Simulation summary

Rb2PdC2 [P-3m1] by DFT-PBEsol => mean electron mass 0.42 m_e
PbAl₂ZrO₆ [I4̄2m] by DFT-PBEsol => mean electron mass 0.93 m_e
ordered In₀.₆₂₅Al₀.₃₇₅N [C2/m], biaxially strained by -0.5% in the (010) plane by SCAN => mean electron mass 0.17 m_e
ZrTi3O8 [C222], +1% uniaxial strain along [010] by DFT-PBE => mean electron mass 0.70 m_e
Cs₄ZnCl₆ [Im3̄m] by DFT (LDA) => mean electron mass 0.48 m_e
ordered In₀.₇₅Al₀.₂₅P₀.₅As₀.₅ [Cm], biaxially strained by +2% in the (001) plane, cell otherwise fixed by vdW-DF-C09 => mean electron mass 0.04 m_e
Pb3W2O9 [R-3c] by DFT-PBE => mean electron mass 1.71 m_e
galena (PbS) [Fm-3m], +2.4% uniaxial strain along [001], other dimensions held by DFT (r2SCAN) => mean electron mass 0.18 m_e; vs observed: unstrained PbS (halite, Fm-3m): electron mass 0.16 m_e (density-of-states)